We ran r2SCAN+rVV10 on PdCl$_2$ (P4$_2$/mnm) and found that its magnetization M is 0.00 μB per atom.

We ran DFT-r2SCAN on RbHS (P4/nmm) and found that its formation enthalpy is -0.88 eV per atom. Measurements on RbHS (R-3m) find a formation enthalpy of -62.4 kcal/mol (298 K).

We ran DFT-r2SCAN on ZnGeF6 (Pnn2) and found that its ε$_{elec}$ from r2SCAN is 2.05.

We ran DFT-HSE06 on NaBiV$_2$O$_6$ (P4mm) and found that its calculated band-gap energy is 3.04 eV.